Simulation summary

Q: What does RPBE on rescaled rev-vdW-DF2 geometries give for Nb in place of one Ti atom in the top plane of the Ti(0001) surface (remark: the same calculation in rev-vdW-DF2 missed its lab check on pure metals; magnetic, but relaxed without spin; reference state: magnetic, but relaxed without spin)?
A: The segregation energy (from the like site 4.5 Å deep, negative if this site is favored) is 0.01 eV.

Q: What does TASK on r²SCAN+rVV10 geometries give for 2H-MoS2:Br (P63/mmc, [Br] = 3.7×10²⁰ cm⁻³, 1% of S sites) (3D bulk layered phase, charge-neutral ordered dopants, undoped r2SCAN+rVV10 cell, dopant site with only a mirror plane (m), no spin-orbit) (remark: not checked against measurements; another form is close in energy, and other methods may prefer it)?
A: The energy of the conduction valley at K relative to the valley between Γ and K (undoped host) is -0.072 eV and the change on doping in the energy of the conduction valley at K relative to the valley between Γ and K is 0.007 eV.

Task: estimate the HSE06 ΔSCF on r²SCAN geometries result for an O atom (neighbours Ga at 1.87 Å (which has 5 O), Ga at 1.89 Å (5 O), In at 2.14 Å (6 O); 2.59 Å from the defect) at an O vacancy holding one H (charge -1; as H on metal; the missing O was bonded to 2 Ga; nearest metals Ga at 1.9 Å, Ga at 2.3 Å, Zn at 2.6 Å, Ga at 2.9 Å and Zn at 3.0 Å) in amorphous InGaZnO_x (In/Ga/Zn molar ratio 1/4/1) (remark: not checked against measurements; a learned potential made the glass; metals trap two of the electrons, and in HSE06 such forms are almost never as stable as charge +1; without the cell's charged background, about 0.2 eV higher per unit of positive charge).
Answer: core-level O 1s binding-energy shift (relative to its element's mean in the defect-free film) -0.57 eV

Task: estimate the LAK ΔSCF on r²SCAN geometries result for an O atom (of a hydroxyl; neighbours Zn at 1.97 Å (which has 4 O), In at 2.14 Å (5 O), In at 2.55 Å (6 O); H at 0.974 Å; 0.97 Å from the defect) at interstitial H (charge +1; as a hydroxyl; nearest metals Zn at 2.3 Å, Ga at 2.6 Å, In at 2.6 Å, In at 2.7 Å and Ga at 2.9 Å) in amorphous InGaZnO_x (In/Ga/Zn molar ratio 2/3/1) (remark: a learned potential made the glass; without the cell's charged background, about 0.2 eV higher per unit of positive charge).
Answer: core-level O 1s binding-energy shift (relative to its element's mean in the defect-free film) 1.63 eV

Q: What does rev-vdW-DF2 give for the reaction 19 W(s) + W((CH3)3CN)2(N(CH3)2)2(g) → 4 W2N(s) + 12 WC(s) + 15 H2(g) (remark: this method missed its lab check, putting depositions too far uphill)?
A: The electronic reaction energy is -3.32 eV, the reaction free energy with each gas at 1 bar (200 °C) is -14.01 eV, the reaction free energy with each gas at 1 bar (300 °C) is -15.50 eV and the reaction free energy with each gas at 1 bar (400 °C) is -17.01 eV.

Task: estimate the TASK on r²SCAN geometries result for bulk AlP (F-43m) in which 3.12% of the phosphorus sites are occupied by germanium (impurity density 7.6×10²⁰ cm⁻³) (periodic doping, neutral charge state, lattice vectors held at pristine r2SCAN values, -43m symmetry at the dopant, SOC off) (remark: not checked against measurements; another form is close in energy, and other methods may prefer it; its carriers are neither clearly free nor bound; the valence band edge is ill-defined).
Answer: calculated mean energy of the majority-spin Ge p level in the gap (above the valence band edge) 0.03 eV, calculated bottom of the majority-spin Ge p level in the gap (above the valence band edge) -0.18 eV, calculated top of the majority-spin Ge p level in the gap (above the valence band edge) 0.18 eV, filling of the majority-spin Ge p level in the gap 100 % and share on Ge of the majority-spin Ge p level in the gap 31 %

Q: What does G0W0@ωB97X-D3(BJ)//ωB97X-D3(BJ) give for gaseous PH(CF3) (name: hydrido(trifluoromethyl)phosphorus) (remark: not checked against measurements)?
A: The binding energy of occupied level 1 (counted from the highest, with levels of like energy grouped) is 10.5 eV, the binding energy of occupied level 2 (counted from the highest, with levels of like energy grouped) is 11.7 eV, the binding energy of occupied level 3 (counted from the highest, with levels of like energy grouped) is 12.1 eV, the binding energy of occupied level 4 (counted from the highest, with levels of like energy grouped) is 13.7 eV, the binding energy of occupied level 5 (counted from the highest, with levels of like energy grouped) is 15.4 eV and the binding energy of occupied level 6 (counted from the highest, with levels of like energy grouped) is 16.0 eV.

Q: What does harmonic transition-state theory on r²SCAN+rVV10//rev-vdW-DF2 give for CH2CC(a) → CH2(a) + C2(a), Ti5Si3(0001), Si/Ti termination (remark: the same calculation in rev-vdW-DF2 missed its lab check on barriers; run without spin, with rev-vdW-DF2's change with spin added; the program warned about an electronic state)?
A: The log10 of the forward rate constant in s⁻¹ (200 °C) is 2.1, the log10 of the forward rate constant in s⁻¹ (300 °C) is 4.0 and the log10 of the forward rate constant in s⁻¹ (400 °C) is 5.3.

Task: estimate the LDA result for a bilayer of GaSe-type GaInS2 (S-Ga-In-S from the bottom) on HfSe2 in AbC BccB stacking (stacking order: bottom → top, anions: uppercase, in-plane lattices: strained to match) (remark: not checked against measurements).
Answer: energy relative to AbC AbbA stacking 27.98 meV per unit cell, interlayer spacing between the facing atomic planes 3.048 Å, electrostatic potential step (vacuum above minus below) -391.2 mV, interlayer shear mode of rigid layers 10.8 cm-1 and interlayer breathing mode of rigid layers 28.2 cm-1

Q: What does r2SCAN give for an excess fluorine atom in a-Ta75Si25 (avg. over cells, w/o ZPE) (remark: not checked against measurements; a most stable site has a host atom moved to another place, and a lower one may have been missed; for H in metallic glasses such barriers are mostly above the measured ones; a learned potential made the glass)?
A: The activation energy of diffusion is 1.65 eV.

Q: What does r²SCAN-D4/SMD//B3LYP-D4 give for the reaction of H3PO4 with WO2(OH)–OWO2OH (model compound for WO3) that cleaves the W–O linkage in aqueous solution (extra explicit waters: 6, etchant: 1 M, path: new group binds to the metal first) (remark: this method missed its lab check; the change with temperature is unreliable; the vibrations don't confirm a saddle; the metal has fewer neighbors than in many solids, so may react far more easily than its film; the metal may hold too few waters; ωB97M-V's barriers on metals are below measured ones; forms with a further bridge, which can be much lower, were left out)?
A: The log10 of the Eyring rate per bond in s⁻¹ (80 °C, 1 mol/L of etchant) is 7.0 and the log10 of the Eyring rate per bond in s⁻¹ (160 °C, 1 mol/L of etchant) is 8.0.

Task: estimate the r2SCAN result for AlAs (space group F-43m) (in compression along [111], other stresses relaxed).
Answer: distance between the Al-As neighbours that the load stretches most (at 0% compressive strain) 2.457 Å, distance between the Al-As neighbours that the load stretches most (at 0.8% compressive strain) 2.456 Å, distance between the Al-As neighbours that the load stretches most (at 2% compressive strain) 2.453 Å, distance between the Al-As neighbours that the load stretches most (at 4% compressive strain) 2.450 Å, distance between the Al-As neighbours that the load stretches most (at 6% compressive strain) 2.446 Å and distance between the Al-As neighbours that the load stretches most (at 8% compressive strain) 2.444 Å

Task: estimate the PBEsol ΔSCF on r²SCAN+rVV10 geometries result for a surface N atom (bonded to H and Si, and to C of the adsorbate; 0.2 Å below the adsorbate-free surface's top heavy atom) beside reacted CO (inserted into a surface Si-N bond) on a-Si3N4 whose surface holds 4.3 F and 4.3 NH per nm² (areal coverage of 0.86 per square nanometer) (remark: its lab check passed, but had no case like this; one small patch, and a learned potential made the glass; the surface is metastable, as it has a lower form; other products may be lower).
Answer: core-level N 1s binding energy (from the vacuum level of the adsorbate-free surface, calibrated to one measured line) 403.99 eV and core-level N 1s binding-energy shift (relative to the substrate's own line) 1.05 eV

Task: estimate the r2SCAN result for Cu on Ta's site in ferroelectric LiTaO3 (space group R3c).
Answer: Bader charge of the Cu atom (defect charge +3) 1.45 e, Bader charge of the Cu atom (defect charge +2) 1.47 e, Bader charge of the Cu atom (defect charge -2) 1.51 e, Bader charge of the Cu atom (defect charge -3) 1.28 e and Bader charge of the Cu atom (defect charge -4) 0.91 e

Q: What does RPBE on r²SCAN geometries give for vacancy-mediated Fe diffusion in Pd2Si (space group P-62m, #189) (replacing palladium, with a palladium-site vacancy as its partner) (remark: not checked against measurements; a lower path may be missing; activation energies built on it missed their lab check)?
A: The migration barrier (within the (001) plane) is 0.84 eV, the upper bound on the migration barrier (in all three dimensions) is 0.84 eV and the top of the highest hop in which the guest moves (above the lowest guest-vacancy pair) is 0.84 eV.

Q: What does rev-vdW-DF2//r²SCAN+rVV10 give for the etch step *AlF + *O + HF(g) + H2O(g) → *AlF-F + *O-H + H2O(g), where F is shared with Al (HF splitting its H-F bond over AlF and O, with H2O as the proton's relay) on fluorinated α-Al2O3(1-102), with 8.2 terminal F and 8.2 bridging F per nm² (at a site with one Al that starts bonded to O at 1.83, O at 1.85, O at 1.88, O at 1.94, O at 2.00 and F at 1.93 Å, 1.22 nm² cell) (remark: not checked against measurements; other bonds change too; the surface is metastable, as it has a lower form)?
A: The reaction energy (from the separated reactants to the separated products) is 0.50 eV and the reaction energy (from the separated reactants to the separated products, at the best site found) is -0.53 eV.

Task: estimate the r²SCAN+rVV10 result for a single titanium adatom on silver (111) subjected to 3% in-plane biaxial compression (remark: not checked against measurements).
Answer: hopping diffusion barrier in the easiest direction 0.008 eV

Q: What does r²SCAN + T-matrix and Boltzmann transport give for a Cl substitutional on O in α-Ga2O3 (space group R-3c, #167) (q = +1, defect density 1×10²⁰ cm⁻³, without phonon-carrier scattering, orientational average) (remark: this method missed its lab check on dopants that give free carriers)?
A: The lattice thermal conductivity at 300 K (with only the defect's mass change) is 16.3 W/(m K).

Task: estimate the HSE06 result for a N substitutional on O complexed with a F substitutional on O in ferroelectric orthorhombic HfO2 (charge +1, spin 1/2, on the O site with 3 Hf at a mean 2.10 Å and the O site with 3 Hf at a mean 2.10 Å, about C1 symmetry, nucleus: Hf with 6 O at 2.03 to 2.28 Å and 1 N at 2.20 Å, 2.2 Å from the atom with the most spin) (remark: the electron may be partly the host's own; the isotropic part lacks core polarization).
Answer: principal ¹⁷⁷Hf hyperfine value (smallest in size) -19.6 MHz, principal ¹⁷⁷Hf hyperfine value (middle in size) -20.2 MHz and principal ¹⁷⁷Hf hyperfine value (largest in size) -21.2 MHz

Q: What does ωB97M-V/SMD//B3LYP-D4 give for the aqueous oxidation of the Si-Si bond of SiH(OSiH3)(SiH3)-SiH3 (a cluster model of silicon's native oxide) by H2O2 with HF (3 further explicit waters, etchant at 1 mol/L, its parts already together, multistep oxidation) (remark: this method missed its lab check; the change with temperature is unreliable)?
A: The Gibbs energy barrier at 80 °C (largest rise from the reactants or any minimum reached first) is 117.8 kJ/mol and the log10 of the Eyring rate per bond in s⁻¹ (80 °C, 1 mol/L of preassociated etchant) is -4.6.

Task: estimate the r2SCAN result for monoclinic Hf0.5Zr0.5O2 (P21/c) alloyed with Ti at 12.5% of the metal sites (+2% biaxial strain relative to the polar phase's (111) plane, lowest-energy orientation for this phase, one Hf14Zr14Ti4O64 SQS cell) (remark: not checked against measurements).
Answer: mean static permittivity (at fixed strain) 23.5, static permittivity normal to the film (at fixed strain, with its long axis at about 55° to the film's normal, its twofold axis at about 55° to the film's normal and the normal within its obtuse angle) 25.0, mean optical permittivity 5.09, lowest principal static permittivity (at fixed strain) 17.8, middle principal static permittivity (at fixed strain) 25.8 and highest principal static permittivity (at fixed strain) 26.9

Q: What does HSE06-D3(BJ)//r²SCAN+rVV10 give for the reaction Zr(HCOO)3* + F* → ZrF(HCOO)3(g) at the added Zr atom (originally bonded to 6 F) on β-ZrF4(100) with one added ZrF4 unit (1.54 nm² cell) (remark: not checked against measurements)?
A: The desorption energy of the etch product is 3.22 eV.

Q: What does RPBE on r²SCAN geometries give for vacancy-mediated Zr diffusion in AlMo3 (space group Pm-3n, #223) (replacing molybdenum, with a molybdenum-site vacancy as its partner) (remark: the same calculation in r2SCAN missed its lab check; an upper bound)?
A: The activation energy of diffusion at a fixed vacancy concentration is 3.08 eV.

Q: What does optB86b-vdW on r²SCAN geometries give for a Be substitutional on Ru in Al3Ru2 (space group I4/mmm, #139) (remark: not checked against measurements)?
A: The solution energy (against bulk Be and bulk Ru) is 1.89 eV.

Q: What does ωB97M-V/C-PCM//B3LYP-D4 give for the aqueous cleavage of the Si-O bond of Si(OH)2-O in the ring Si(OH)2O(SiH2O)4 (a cluster model of SiO2) by F⁻ with NH4⁺ (3 further explicit waters, etchant at 1 mol/L, its parts already together, associative path) (remark: this method missed its lab check)?
A: The Gibbs energy of the reactant complex relative to the separated reactants (25 °C) is 4.3 kJ/mol, the Gibbs energy of the first transition state relative to the separated reactants (Si-F forms, 25 °C) is 34.5 kJ/mol, the Gibbs energy of the intermediate relative to the separated reactants (adduct, 25 °C) is 13.0 kJ/mol, the Gibbs energy of the second transition state relative to the separated reactants (Si-O breaks, 25 °C) is 55.8 kJ/mol and the Gibbs energy of the product complex relative to the separated reactants (25 °C) is 25.2 kJ/mol.

Task: estimate the r2SCAN result for solute Sc atoms in Ta (space group Im-3m, #229) (remark: this method missed its lab check on differences between solutes).
Answer: equilibrium activation energy of diffusion by vacancies, from its most stable site 3.42 eV

Q: What does PBEsol give for the band of the symmetric Si-C stretch of CH3 bonded to Mo and Si (one mode per cell) at the reacting site after the step SiMe3(NMe2) → SiMe3* + NMe2* on bare Mo(110) surface (simulation cell of 1.1 nm²) (remark: the product may have lower forms)?
A: The mean length of the stretching bonds is 1.923 Å.

Task: estimate the RPBE at r²SCAN's lattice result for an O substitutional on P complexed with a N substitutional on P in ZB InP (charge state +1, Cs symmetry) (remark: the structure may be metastable in r2SCAN).
Answer: bond length N-In (the shortest at the defect, 64-site cell, one k-point) 2.190 Å and mean distance from O to 3 In neighbours (for the defect's O, 64-site cell, one k-point) 2.242 Å

Task: estimate the HSE06 result for C on Hf's site near the interface of monoclinic HfO2(001) on amorphous SiO2 (0.4 Å into the monoclinic HfO2 from interface 2, at a site bonded to 7 O) (remark: one site in one model; this method missed its lab check).
Answer: isotropic O-17 hyperfine coupling of the atom with the most spin (charge state +1) -45.0 MHz

Q: What does HSE06 give for interstitial H near the interface of nitrided SiO2 on Si(110) (0.5 Å into the amorphous SiO2 from interface 1, bonded to 1 N at charge +1, bonded to 1 Si at charge -1) (remark: one site in one model; the H stays a proton, with its electrons on the stack's own atoms; this method missed its lab check)?
A: The isotropic Si-29 hyperfine coupling of the atom with the most spin (charge state 0) is -112.7 MHz.

Task: estimate the r²SCAN-D4//ωB97X-D3(BJ) result for gaseous SeCl(NEt2) (name: chloro(diethylamido)selenium) (remark: not checked against measurements).
Answer: vertical ionization energy 8.28 eV and adiabatic electron affinity (the anion is in loosely held pieces) 1.78 eV

Task: estimate the r²SCAN+rVV10 result for polar o-Hf0.5Zr0.5O2 co-doped with cation-site La (6.25%) and anion-site Cl (3.12%) (zero external stress, single Hf15Zr15La2O62Cl2 SQS cell, concerted ferroelectric switching by O migration across the cation layers via Pbcm) (remark: not checked against measurements).
Answer: switching barrier 105.6 meV per formula unit, energy of the reversed state relative to the start, with the dopants left in place 10.7 meV per formula unit and spontaneous polarization (half the charge switched along c) 59.1 μC/cm²